When a Zn atom (bonded to 4 O; 2.70 Å from the defect) at interstitial H (charge -1; as a hydroxyl; nearest metals In at 2.5 Å, In at 2.7 Å, Zn at 2.7 Å, In at 2.7 Å and In at 2.9 Å) in a-InGaZnO4 at a low density of 5.53 g/cm³ is calculated with HSE06 on r2SCAN geometries (remark: such values missed their lab check; a learned potential made the glass; metals trap two of the electrons, and in HSE06 such forms are almost never as stable as charge +1; includes a lasting rearrangement of the glass), the ⁶⁷Zn quadrupolar coupling constant C_Q is 22.9 MHz.
When a Zn atom (bonded to 4 O; to 5 O without the defect; 2.65 Å from the defect) at an O vacancy holding one H (charge -1; as H on metal; the missing O was bonded to 1 In and 3 Zn; nearest metals Zn at 1.5 Å, Zn at 1.7 Å, Zn at 1.8 Å, Zn at 2.6 Å and Zn at 2.9 Å) in indium zinc oxide (amorphous, 1 In per 3 Zn) is calculated with HSE06 on r2SCAN geometries (remark: such values missed their lab check; a learned potential made the glass; metals trap two of the electrons, and in HSE06 such forms are almost never as stable as charge +1), the ⁶⁷Zn quadrupolar coupling constant C_Q is 19.9 MHz.